DFT results

[RPBE] Ta/Pt(111) (single adatom, B step, triangular microfacet) (remark: the adatom is metastable, as it's lower once it enters or rearranges the surface): energy at the lower step edge relative to the terrace = -1.151 eV
[r²SCAN on HSE06 geometries] monoclinic HfO₂ in P2₁/c, substitutional W impurity at the Hf site neighboring a substitutional Sn impurity at the Hf site, charge +1, spin 1/2, about C1 symmetry, nucleus: Hf with 7 O at 2.04 to 2.29 Å, 3.42 Å from the atom with the most spin: net spin within the atom's Voronoi cell = 0.006 electrons
[r²SCAN on r²SCAN+rVV10 geometries] clean (110) surface of RuAl, surface Ru atom (bonded to 6 Al and 4 Ru, and to 2 C of the adsorbate; 0.2 Å above the adsorbate-free surface's top heavy atom) beside intact adsorbed NiCp2, coverage 1.00 per nm² (remark: partly dissociated, with a bond stretched by over 18%): ground-state QTAIM charge of Ru = -1.42 e, Bader charge on Ru in the core-hole state, including the charge of the hole = -1.33 e
[PBE0-D3(BJ)//ωB97X-D3(BJ)] gaseous Mo(CO)6, name: hexacarbonylmolybdenum: adiabatic EA = 0.60 eV
[LAK on r²SCAN geometries] a-InZnO (In:Zn = 1:1), O atom (bonded to 2 In and 2 Zn at 1.94 to 2.17 Å), defect-free, quenched sample 6 (remark: such values missed their lab check; a learned potential made the glass): ¹⁷O quadrupole coupling constant (C_Q) = 2.91 MHz
[optB88-vdW//rev-vdW-DF2] reaction Ru(cymene)(chd)* + O* → Ru(cyclo[CH2CHCHCHCHCH])(cymene)* + OH* on Ru(0001) precovered with 5.0 O per nm², 1.59 nm² cell, chd: 1,3-cyclohexadiene, cymene: p-cymene (remark: the same calculation in rev-vdW-DF2 missed its lab check on clean surfaces' barriers): reaction barrier referenced to the separately adsorbed reactants = 1.19 eV
[TASK on r²SCAN geometries] SnO₂ (P42/mnm) heavily doped with Te to 1.1×10²¹ cm⁻³ (4.17% substitution of Sn), periodic array of neutral dopants, at the undoped r2SCAN lattice, no spin-orbit coupling (remark: not checked against measurements): computed band gap E_g of the undoped host = 2.653 eV, computed doped-supercell band gap (filled to empty bands, sampled k-points) = 1.497 eV
[ωB97M-V/C-PCM//B3LYP-D4 with no outer waters and a literature proton hydration energy] aqueous dissociation ([Ce(C₂H₆O₇P₂)(H₂O)₇]^2+ = [Ce(C₂H₆O₇P₂)(OH)(H₂O)₅]^+ + H₂O + H^+), ligand, in any protonation state: 1-hydroxyethane-1,1-diphosphonate (remark: the same calculation in ωB97M-V/SMD missed its lab check): ionisation constant pKa at 25 °C = -6.1
[r²SCAN+rVV10] α-cristobalite SiO₂(101) surface with 4.9 single silanol groups per nm², band of the antisymmetric C-H stretch of CH2 bonded to C and Mo (mixed with the antisymmetric C-H stretch of CH3 bonded to C; one mode per cell) at the reacting site after the step O-MoCl4* + AlEt3 → O-MoEtCl3* + AlEt2Cl (earlier: MoCl5 binds at O-H and loses Cl as HCl), 1.6 nm² cell (remark: such values missed their lab check in r2SCAN+rVV10; the product may have lower forms): harm. freq. = 3130 cm^-1, anharmonic wavenumber estimated from a Morse potential = 3001 cm^-1, ω_harm (D in place of H) = 2321 cm^-1
[r²SCAN] InP in F4̄3m, Ge substituting for P at the In core of a 90° Shockley partial, Burgers vector 1/6⟨112⟩, line along ⟨110⟩, glide plane (111), core structure: glide set, with the double-period reconstruction, one defect per 16.7 Å of line (remark: not checked against measurements; includes the potential of a charged line, which depends on the cell): ε(+1/-1) − E_VBM,bulk at the core = 0.86 eV
[TASK on r²SCAN+rVV10 geometries] a shorted capacitor of polar (Pca21) ZrO2 (111) between Ru(0001) electrodes, 6 cation planes thick, hcp Ru strained to fit the film, abrupt single-domain model, polarization counted from cubic fluorite, with 1/2 O removed and 1/2 F added for each outermost cation at its top interface, polarized toward the top interface (remark: not checked against measurements): E_⊥ in the film (normal to the film plane, negative if opposing P) = 1.1 MV/cm
[HSE] periclase (MgO), substitutional Fe impurity at the Mg site, charge 0, spin 2, about C2h symmetry, nucleus: Mg with 6 O at 2.09 to 2.10 Å, 4.22 Å from the atom with the most spin, mean of 2 alike: ²⁵Mg quadrupolar coupling constant C_Q = -0.20 MHz, net spin within the atom's Voronoi cell = 0.004 electrons, s-orbital spin population in the atom's PAW sphere = 0.001 electrons, PAW-sphere p spin population of the atom = 0.001 electrons